La3InO6 in Cmc21, electrons; r²SCAN with spin–orbit coupling; Seebeck coefficient at 600 K (doping 1e+18 per cm³) -514 μV/K; Seebeck coefficient at 600 K (doping 1e+19 per cm³) -318 μV/K; Seebeck coefficient at 600 K (doping 1e+20 per cm³) -140 μV/K; Seebeck coefficient at 600 K (doping 1e+21 per cm³) -33 μV/K
Ca3P3N7 in P2/c; HSE06; electronic permittivity 4.14; refractive index 2.04; birefringence 0.075; reflectance below the gap 0.116; electronic polarisability 19.6 Å³ per formula unit
As2Ba3P in P-62m; r²SCAN and r²SCAN+rVV10; highest polar longitudinal frequency 210 cm-1
orthorhombic O3SnSr in Pnma; r²SCAN (remark: without LO-TO splitting); highest zone-center phonon frequency 751 cm-1
InSSb in Cm, electron carriers; r²SCAN with spin–orbit coupling (remark: The undoped crystal's own electrons and holes change the coefficient by 10 μV/K or more up to 10¹⁸ per cm³ at 900 K, and the second set's often at heavier doping and lower temperature too. Those values hang on the gap, and on giving electrons and holes the same relaxation time. r2SCAN usually makes a gap too narrow. HSE06 gives these bands a gap of 1.22 eV); Seebeck coefficient at 600 K (doping 1e+18 per cm³) -474 μV/K; Seebeck coefficient at 600 K (doping 1e+19 per cm³) -286 μV/K; Seebeck coefficient at 600 K (doping 1e+20 per cm³) -143 μV/K; Seebeck coefficient at 600 K (doping 1e+21 per cm³) -71 μV/K
K2Nd2IrO7 in R-3c, at 300 K; r²SCAN; lattice thermal conductivity within one 100 nm grain (a) 1.7 W/(m K); lattice thermal conductivity within one 100 nm grain (b) 1.7 W/(m K); lattice thermal conductivity within one 100 nm grain (c) 2.4 W/(m K)
NaSmSe2 in R-3m, electrons; r²SCAN with spin–orbit coupling; Seebeck coefficient at 600 K (doping 1e+18 per cm³) -614 μV/K; Seebeck coefficient at 600 K (doping 1e+19 per cm³) -416 μV/K; Seebeck coefficient at 600 K (doping 1e+20 per cm³) -225 μV/K; Seebeck coefficient at 600 K (doping 1e+21 per cm³) -78 μV/K
tantalum nickel sulfide Ta2NiS5 in Cmcm, electron carriers; HSE06 with spin–orbit coupling; highest power factor over relaxation time (300 K) 21 ×10¹⁰ W/(m K² s); highest power factor over relaxation time (600 K) 34 ×10¹⁰ W/(m K² s); highest power factor over relaxation time (900 K) 47 ×10¹⁰ W/(m K² s)
chromium germanide Cr5Ge3 in I4/mcm; r²SCAN (remark: without LO-TO splitting); highest zone-center phonon frequency 273 cm-1
indium phosphide InP5 in Pmc21; r²SCAN with spin–orbit coupling (remark: The undoped crystal's own electrons and holes change the coefficient by 10 μV/K or more up to 10¹⁸ per cm³ at 600 K and up to 10¹⁹ at 900 K, and the second set's often at heavier doping and lower temperature too. Those values hang on the gap, and on giving electrons and holes the same relaxation time. r2SCAN usually makes a gap too narrow. HSE06 gives these bands a gap of 0.90 eV); undoped carriers of each sign (300 K) 9.9e+13 per cm³; undoped carriers of each sign (600 K) 1.7e+17 per cm³; undoped carriers of each sign (900 K) 3.1e+18 per cm³
calcium manganese oxide Ca3Mn2O6 in I4/mmm; r²SCAN+U and HSE06; electronic permittivity 4.40; ionic permittivity 31.7; refractive index 2.10; birefringence 0.090; reflectance below the gap 0.125; electronic polarisability 16.9 Å³ per formula unit
CdSeTeZn in Cc; r²SCAN+rVV10; volume 28.1 Å³/atom
yttrium aluminum titanium oxide YAlTiO5 in Pbam, 300 K; r²SCAN; frequency below which heat is carried in 100 nm grains (50%) 98 cm-1; frequency below which heat is carried in 100 nm grains (90%) 370 cm-1
beta-Ga2Se3 in Cc, electron carriers; r²SCAN with spin–orbit coupling; Seebeck coefficient at 900 K (doping 1e+18 per cm³) -484 μV/K; Seebeck coefficient at 900 K (doping 1e+19 per cm³) -298 μV/K; Seebeck coefficient at 900 K (doping 1e+20 per cm³) -173 μV/K
Ag5Cl2PS4 in Amm2; r²SCAN (remark: signs depend on the cell's orientation); electrons' part of the Pockels coefficient (r33) 0.10 pm/V; electrons' part of the Pockels coefficient (r51) -0.64 pm/V; electrons' part of the Pockels coefficient (r42) 0.97 pm/V; electrons' part of the Pockels coefficient (r23) 0.88 pm/V; electrons' part of the Pockels coefficient (r13) -0.63 pm/V
Gd3NbO7 in P-1; r²SCAN; mean on site force constant (Gd) 214 N/m; mean on site force constant (Nb) 416 N/m; mean on site force constant (O) 179 N/m